DFT (r2SCAN) gives In segregant at the Σ11 (113)[1-10] STGB in fcc Rh (Rh substitutional site, 2.3 Å off the boundary plane, 1 solute/0.84 nm²) (remark: this method missed its lab check) a segregation energy from a substitutional site in bulk Rh (negative if bound) of 0.01 eV.